| Crystal | Space group | System | Method | Result |
|---|---|---|---|---|
| Mg2GeHfO6 | R3, rhombohedral | Al dopant on a Hf site (Al_Hf), 1 out of 4 | HSE | theoretical widest gap near the Fermi level 5.274 eV; theoretical gap between filled and empty levels 0.319 eV; net spin moment of the cell 1 μB; largest spin moment on one atom 0.172 μB |
| La2Mn3Ir3Ge4 | P2/m, monoclinic | In dopant on a Ge site (In_Ge), with 25% indium | GGA-PBE | density of states within about 0.4 eV of the Fermi level 0.627 states/eV per atom; spin polarisation near the Fermi level -32.91 %; net spin moment of the cell 8.098 μB; largest spin moment on one atom 3.273 μB |
| TaNbAsP | Cm, monoclinic | Si dopant on a P site (Si_P) (next to 2 Nb and 4 Ta), with 25% silicon | r2SCAN+rVV10 | theoretical gap between filled and empty levels 0.000 eV |
| W3MoSe4Te3S | Pm, monoclinic | - | PBE+D3(BJ) | hole mass (harmonic mean over directions) 1.113 m_e; energy of mixing from W3MoSe4Te4 and W3MoSe4S4 in the Pm structure 12.08 meV/atom |
| In3Ga2P3As2 (11-20) | R3m, rhombohedral | 4.1 Å thin film | PBE+D3 | electron affinity 3.70 eV |
| K5Ba2Sb3 | I4/mmm, tetragonal | - | GGA-PBEsol | volume 42.9 Å³ per atom |
| BN | - | O dopant on a N site (O_N) in a sheet, 1 out of 16 | MACE-MPA-0 (machine-learned potential) | substitution energy -1.47 eV |
| MgGeAsP | I212121, orthorhombic | - | PBE+D3(BJ) | hole mass (harmonic mean over directions) 0.199 m_e |